DFT results

When K2VSbSe2S3 (Ama2) is calculated with an optimally tuned hybrid (PBE-based, with a spin-orbit correction), the calculated smallest vertical gap minus fundamental gap at the optimally tuned hybrid level is 0.00 eV.